First-principles data

| Formula | Symmetry | Functional | Remark | CsGeI3–KGeI3 mixing energy (R3m endmembers as reference) [meV atom⁻¹] |
|---|---|---|---|---|
| CsKGe2I6 | R3m | PBEsol | doubtful: the cell and its end members may not have kept one structure | 0.599 |